Simulation summary

nickel diselenide [P-3m1]
functional: DFT-LDA
calculated band-gap energy: 0.00 eV